Computed values

1. ZrTaSn2Se8 in P2/m, sheet, 2 layers: HSE06+D3(BJ) (remark: doubtful: the cells may differ in a second way, such as a distortion that only some of them made, so their differences needn't come from the stated change) work function φ 5.53 eV
2. La6AuAg2 in P-3m1, (10-10) surface, 9.4 Å film: DFT-PBEsol work function φ 3.00 eV
3. V2Pd3 in I4/mmm, (110) surface, 7.6 Å film: DFT-PBEsol work function φ 4.57 eV
4. monoclinic Cu4Ni3 (100) in C2/m, d_slab = 16.1 Å: DFT-r2SCAN work function φ 4.39 eV
5. Ta2MoN3 in P-6m2, (11-20) surface, 4.4 Å film: DFT-r2SCAN work function φ 4.08 eV
6. Ir4CoAl5 in P4/mmm, (110) surface, 8.4 Å film: DFT-HSE06 (remark: doubtful) work function φ 5.05 eV
7. tetragonal CIn2Ti4 (001) in I41/amd, d_slab = 19.1 Å: DFT-HSE06 work function φ 4.00 eV
8. Pd3V, slab model of the (111) surface, thickness ≈ 11 Å: DFT-PBEsol work function φ 5.02 eV
9. trigonal In2Rh2Sn (10-10) in P-3m1, d_slab = 11.5 Å: DFT-PBEsol work function φ 4.52 eV
10. Al2PdTi3, slab model of the (100) surface, thickness ≈ 10 Å, indexed as {110} in the underlying tetragonal cell: DFT-r2SCAN work function φ 4.06 eV
11. monoclinic Au2Ca2GaMg3 (010) in Cm, d_slab = 6.5 Å: DFT-r2SCAN work function φ 3.27 eV
12. orthorhombic FeGe4La2 (010) in Amm2, d_slab = 8.7 Å: DFT-PBEsol work function φ 3.96 eV
13. tetragonal Ag4Au (110) in I4/m, d_slab = 4.5 Å: WC work function φ 4.25 eV
14. hexagonal GaOSc3 (10-10) in P63/mmc, d_slab = 15.8 Å: r2SCAN+rVV10 work function φ 4.04 eV
15. orthorhombic IrYZn (100) in Cmcm, d_slab = 8.3 Å: HSEsol work function φ 3.37 eV
16. tetragonal Co2PtW (100) in I-4m2, d_slab = 7.3 Å: DFT-PBEsol work function φ 5.04 eV
17. YFe4Ge2 in P42/mnm, (100) surface, 7.1 Å film: DFT-r2SCAN (remark: doubtful) work function φ 4.52 eV
18. monoclinic LaNb2O6 (110) in C2/m, d_slab = 11.0 Å: DFT-r2SCAN work function φ 3.20 eV
19. BaIrNiZn in R3m, (11-20) surface, 8.5 Å film: BEEF-vdW work function φ 3.41 eV
20. Ta2SnSe4 in Imm2, (100) surface, 6.8 Å film: DFT-PBEsol work function φ 4.30 eV
21. orthorhombic SnTi2 (001) in Cmcm, d_slab = 11.1 Å: r2SCAN+D3(BJ) work function φ 4.21 eV
22. Au5Sc, slab model of the (010) surface, thickness ~8 Å, Pt replacing the outermost Au atoms: DFT-PBEsol work function φ 4.98 eV
23. BaPdGa, (110) film, about 10 Å thick (on the ordered crystal's own axes), with Sr for the outermost Ba: DFT-PBEsol work function φ 2.57 eV
24. Hf2S4SeTa2Te3, 2D form: DFT-PBEsol (remark: doubtful) work function φ 4.76 eV
25. tetragonal AlMg4Pt5 (101) in P4/mmm, d_slab = 8.6 Å: v2-sregTM work function φ 4.12 eV
26. BaSr4Ca8 in C2/m, (100) surface, 6.3 Å film: DFT-HSE06 work function φ 2.69 eV
27. tetragonal SbSc2 (101) in P4/nmm, d_slab = 14.7 Å: DFT-HSE06 work function φ 2.73 eV
28. trigonal Hf2S (dihafnium sulfide) in P-3m1, (11-20)-oriented surface, d_slab = 8.5 Å: DFT-HSE06 work function φ 3.19 eV
29. tetragonal C2N2Nb3Ti (100) in I4/mmm, d_slab = 10.9 Å: optB88-vdW work function φ 3.54 eV
30. cubic AuInScZn (110) in F-43m, d_slab = 11.7 Å: WC work function φ 4.28 eV
31. ScCuIn in P63/mmc, (11-20) surface, 6.7 Å film: BEEF-vdW work function φ 4.36 eV
32. hexagonal BiN2Sc4Sn (11-20) in P-6m2, d_slab = 6.6 Å: DFT-PBEsol work function φ 3.32 eV